Simulation summary

DFT-r2SCAN predicts that ZrMo2O8 (C2/c) has a Zr 4d orbital occupancy per atom of 1.6, a Zr 4d-band center vs. VBM (occupied states) of -3.16 eV, a Mo 4d orbital occupancy per atom of 3.3, a Mo 4d-band center vs. VBM (occupied states) of -3.79 eV, an O 2p orbital occupancy per atom of 4.7 and an O 2p-band center vs. VBM (occupied states) of -2.14 eV.
DFT-r2SCAN gives Tl4CaCdO8 (R3m) an O 2p orbital occupancy per atom of 5.0 and an occupied O 2p band centre relative to EF of -1.87 eV.
DFT-r2SCAN gives Cu6Zn2Ga (C2/m) a Ga 4p orbital occupancy per atom of 3.2 and an occupied Ga 4p band centre relative to EF of -4.13 eV.
DFT-r2SCAN predicts that InGeNbO6 (P4_2nm) has a Ge 4p orbital occupancy per atom of 0.9, a Ge 4p-band center vs. VBM (occupied states) of -4.91 eV, a Nb 4d orbital occupancy per atom of 2.5, a Nb 4d-band center vs. VBM (occupied states) of -4.04 eV, an O 2p orbital occupancy per atom of 4.9 and an O 2p-band center vs. VBM (occupied states) of -2.75 eV.
DFT-r2SCAN predicts that RhGeSbO6 (P-31c) has a Sb 5s orbital occupancy per atom of 0.7, a Sb 5s-band center vs. VBM (occupied states) of -9.41 eV, a Sb 5p orbital occupancy per atom of 1.0, a Sb 5p-band center vs. VBM (occupied states) of -6.07 eV, an O 2p orbital occupancy per atom of 5.0 and an O 2p-band center vs. VBM (occupied states) of -4.22 eV.
r2SCAN+U gives Cs2NiPu3O12 (P-1) a Pu 5f orbital occupancy per atom of 4.7, a Pu 5f-band center vs. VBM (occupied states) of -2.18 eV, an O 2p orbital occupancy per atom of 4.5 and an O 2p-band center vs. VBM (occupied states) of -2.72 eV.
r2SCAN+rVV10 predicts that C14H15N3O3 (P-1) has a C 2p orbital occupancy per atom of 2.7, a C 2p-band center vs. VBM (occupied states) of -5.22 eV, a H 1s orbital occupancy per atom of 0.6, a H 1s-band center vs. VBM (occupied states) of -6.27 eV, an O 2p orbital occupancy per atom of 4.8 and an O 2p-band center vs. VBM (occupied states) of -4.21 eV.
DFT-r2SCAN predicts that TlCaBiF6 (P-31c) has a Tl 6s orbital occupancy per atom of 1.9, a Tl 6s-band center vs. VBM (occupied states) of -1.98 eV, a Tl 6p orbital occupancy per atom of 0.3, a Tl 6p-band center vs. VBM (occupied states) of -3.07 eV, a Bi 6s orbital occupancy per atom of 1.9 and a Bi 6s-band center vs. VBM (occupied states) of -7.57 eV.